Simulation summary

At the PBEsol level, a Ta_i center in beta-silicon carbide (in the q = +3 charge state) (remark: from a small supercell, whose images affect the defect strongly; rough, as a distortion around the defect is nearly unstable) shows a Ta–C stretching force constant for the nearest C atom of 28.6 eV/Å², a k_stretch(Ta–Si) for the 2 nearest Si atoms of 20.4 eV/Å², a bond-stretching force constant between tantalum and each of its 2nd to 5th closest carbon atoms of 6.4 eV/Å² and a k_stretch(Ta–Si) for the 3rd–4th nearest Si of 10.3 eV/Å².